Calculated properties

[GGA-PBE] Ge3C in P6_3mc, (11-20) facet, 5.5 Å thick: E_vac − EF = 4.60 eV
[r2SCAN+rVV10] GeBi2Te4, Br incorporated on the Te sublattice (Br_Te) (next to 6 Bi) in a sheet, biaxial strain ε∥ = +3%, Br doping level 25% (remark: doubtful): E_vac − EF = 3.93 eV